formula	functional	remark	energy change on adsorbing a free atom at the step's foot (negative if bound) [eV]
isolated Rh adatom at an Mg-alloyed A-type step edge on Rh(111) (Mg in alternate edge sites)	RPBE	the same calculation in r2SCAN+rVV10 missed its lab check on metal adatoms; the adatom is metastable, as it's lower once it enters or rearranges the surface; the added element's arrangement is assumed	-4.682
single Mo adatom at an W-substituted close-packed step of Mo(110), with every second edge atom replaced by W	r2SCAN+rVV10	this method missed its lab check on metal adatoms; the slab's magnetism may be an artefact; the added element's arrangement is assumed	-5.519
a single Cu adatom at a close-packed step of Cu(100)	PBEsol	the same calculation in r2SCAN+rVV10 missed its lab check on metal adatoms	-3.801
W monomer at an A step (square microfacet) on Ru(0001)	PBEsol	the same calculation in r2SCAN+rVV10 missed its lab check on metal adatoms; the adatom is metastable, as it's lower once it enters or rearranges the surface	-8.741
isolated Ir adatom at an Al-alloyed A-type step edge on Ir(111) (Al in alternate edge sites)	PBEsol	the same calculation in r2SCAN+rVV10 missed its lab check on metal adatoms; the adatom is metastable, as it's lower once it enters or rearranges the surface; the added element's arrangement is assumed	-7.868